Computed values

When Rh-on-Rh(100) thermal ALD with bis(ethylene)(cyclopentadienyl)rhodium dosed before CH3OH in each cycle (doses: 10 Pa for 2 s then 100 Pa for 10 s, with 5 s purges) is calculated with a mean-field microkinetic model on r²SCAN+rVV10//rev-vdW-DF2 (worse than guessing on published processes) (remark: this model missed its lab check; the precursor already loosens a ligand as it lands; the model has no sink for the precursor's carbon, so any that stays limits growth; saturation is unsure, as dense layers rebuild the surface; no growth of Rh, with solid C favoured; that may be false, as this functional puts deposition too far uphill), the net Rh GPC at 100 °C is 0.00 atoms/nm², the net Rh GPC at 200 °C is 0.00 atoms/nm², the net Rh GPC at 300 °C is 0.00 atoms/nm² and the net Rh GPC at 400 °C is 0.00 atoms/nm².